| compound | symmetry | functional | shear modulus μ [GPa] | modulus of elasticity in tension [GPa] | expt. |
|---|---|---|---|---|---|
| manganese molybdate | Pnma | r²SCAN | 27 | 70 | - |
| calcium pyroantimonate | Imma | r²SCAN | 96 | 240 | - |
| Pd7B3 | P63mc | r²SCAN | 56 | 152 | - |
| Co2TeO6 | P-31m | r2SCAN+rVV10 | 54 | 132 | - |
| MnLi12O7 | Pnma | r2SCAN+U | 58 | 143 | - |
| Hf3P4 | I-43d | r²SCAN | 81 | 204 | - |
| TiV3Co2AlB12 | Imm2 | r²SCAN | 216 | 515 | - |
| NbMn6Al6Si8 | I4/mmm | r²SCAN | 148 | 350 | - |
| VLuGe | I4/mmm | r²SCAN | 65 | 159 | - |
| NaScGaZr2N5 | R3m | r²SCAN | 98 | 243 | - |
| FeTaO4 | P2/c | r2SCAN+U+rVV10 | 90 | 237 | - |
| titanium(III) oxide | C2/c | r2SCAN+U | 72 | 191 | Ti2O3 (α-Al2O3 type, R-3c): shear modulus 94.51 GPa (296 K, Hill average of single-crystal constants, ultrasonic pulse) |
| chromium nitride | P63/mmc | r²SCAN | 199.1 | 478 | CrN (Fm-3m): Young's modulus 400 GPa (298 K) |
| Al5Pd6Co4Zr2Sc3 | I-4m2 | r²SCAN | 58 | 152 | - |
| Fe3Nb2Si | P63/mmc | r²SCAN | 109 | 272 | - |
| NbFeSn | F-43m | r²SCAN | 74 | 187 | - |